compound  symmetry  method  result
gamma-Zn$_{3}$(PO$_{4}$)$_{2}$  -  DFT-r2SCAN  axial strain ε$_{a}$ (%) at a volume strain of 1% 0.02; relative change in lattice constant b (%) for a volume expansion of 1% 0.42; percent change in lattice parameter c per 1% change in volume 0.25
AgCuAl$_{2}$S$_{4}$  I-42m  DFT-r2SCAN  ε$_{s}$ 7.8